LiMoSe2 in F-43m / r²SCAN / magnetic moment 0.00 μB/atom
CaFeO2 in P4/mmm / r²SCAN / magnetic moment 0.00 μB/atom